inverse Heusler Fe2CoSi (F-43m), +1% biaxial strain in the (001) plane
functional: HSE06
remark: doubtful: the run may have ended in a false, metastable or unconverged electronic or spin state
density of states within about 0.2 eV of the Fermi level: 0.442 states/eV per atom
spin polarisation near the Fermi level: -41.19 %
largest spin moment on one atom: 3.010 μB

MgAl2P2 (P63/mmc), on the lattice of MgIn2P2
functional: PBEsol+D3(BJ)
density of states within about 0.2 eV of the Fermi level: 0.045 states/eV per atom

Ti3Ru (Pm-3n)
functional: PBEsol
lowest optical phonon at the zone centre (negative if imaginary): 72.56 cm⁻¹
reflectance at 589 nm: 68.86 %
refractive index at 589 nm: 3.104
extinction coefficient at 589 nm: 4.799
refractive index at 193 nm: 0.885
extinction coefficient at 193 nm: 2.635

AgNaAl2Te4 (I-4)
functional: r²SCAN
formation energy: -0.62 eV per atom

SrPtGe2 (R-3m)
functional: r²SCAN
density of states within about 0.2 eV of the Fermi level: 0.292 states/eV per atom
mean Fermi velocity: 7.524 10⁵ m/s

MgCd2Hg2Te5 (I-4m2), uniaxial [001] strain of -2%
functional: PBEsol
volume: 34.2 Å³ per atom

PbLaAgS2Se (Cmcm)
functional: evGW@r²SCAN
calculated band gap: 2.49 eV

Pd6In2SnSb (P-6m2)
functional: r²SCAN
density: 9.750 g/cm³
mean distance to the nearest neighbour: 2.677 Å
lattice constant a: 4.424 Å
lattice constant c: 11.14 Å
mean distance from the Pd site to its 11 nearest neighbours: 2.857 Å

HfCuGa2 (Cmcm)
functional: HSE06
volume: 15.9 Å³ per atom

SnIn2GeP4 (Fmm2), +3% biaxial strain parallel to (001), zero out-of-plane strain
functional: HSE06
density of states within about 0.2 eV of the Fermi level: 0.069 states/eV per atom

SnSi7C3Ge5 (R3m), under +2.25% shear between [1-100] and [11-20]
functional: LDA
density of states within about 0.4 eV of the Fermi level: 0.108 states/eV per atom

Mn4Ni3Al (Immm)
functional: PBEsol
remark: doubtful
density of states within about 0.2 eV of the Fermi level: 0.847 states/eV per atom
spin polarisation near the Fermi level: -2.36 %
largest spin moment on one atom: 2.177 μB